DFT results

Within HSE06 hybrid DFT, Re substituting for W (site 1 of 3) in Ta3W3Mo in Cm (1 in 12) is found to have a substitution energy of -0.59 eV.
Within v2-sregTM, Ni substituting for Fe (Ni_Fe) (site 2 of 2) in Fe2CoPt3 in P4/mmm (25% Ni) is found to have a density of states within about 0.4 eV of the Fermi level of 0.887 states/eV per atom, a spin polarisation near the Fermi level of -48.17 %, a net spin moment of the cell of 15.49 μB and a largest spin moment on one atom of 3.005 μB.
Hf5Rh4Cu in P4/mmm was studied in r2SCAN meta-GGA, where its density of states within about 0.4 eV of the Fermi level equals 0.745 states/eV per atom.
Within N12, the (11-20) surface of ScInAl in P-6m2 (7.0 Å film) is found to have a work function of 3.91 eV.
Within MS-B86bl, a neutral vacancy on the B sublattice (V_B) (3-fold site) in TiCo2B4 in Immm (35-atom cell) is found to have a density of states within about 0.4 eV of the Fermi level of 0.491 states/eV per atom.
A neutral vacancy on the Mg sublattice (V_Mg) (next to 4 S) in Mg2Cd2S3Se in Cm (32-atom cell) was studied in r2SCAN meta-GGA, where its net spin moment of the cell equals 1.974 μB and its largest spin moment on one atom equals 0.432 μB.
A neutral Al vacancy in Ga3AlSe4 in P63mc (48-atom cell, from the pure elements) was studied in rVV10, where its formation energy equals 2.78 eV.
Pt12Si3Ge in P-42m was studied in HSE06 hybrid DFT, where its calculated band gap equals 0.00 eV.